DFT results

According to PBEsol on HSE06 geometries, aluminum-site cadmium (Cd_Al) in wurtzite aluminum nitride (charge +1, spin 1, about C1 symmetry, nucleus: Al with 4 N at 1.87 to 1.89 Å, 1.89 Å from the atom with the most spin, the lower in isotropic coupling's size of 2 such) has an aluminum-27 nuclear quadrupole coupling eQV_zz/h of -3.14 MHz and a site spin magnetisation (Voronoi-cell integration) of 0.000 electrons. According to HSE06, the nitrogen–copper complex (N_O–Cu_i) in sapphire (alumina) (charge +3, spin 3/2, about C1 symmetry, nucleus: Al with 5 O at 1.78 to 2.03 Å, 1 N at 1.99 Å and 1 Cu at 2.28 Å, 1.99 Å from the atom with the most spin) has an aluminum-27 nuclear quadrupole coupling eQV_zz/h of -4.99 MHz, a quadrupole asymmetry parameter of 0.40, a site spin magnetisation (Voronoi-cell integration) of -0.004 electrons, a site-projected net spin of s character (PAW sphere) of -0.003 electrons, a l = 1 component of the spin population in the atom's PAW sphere of -0.003 electrons and a d-orbital spin population in the atom's PAW sphere of 0.001 electrons.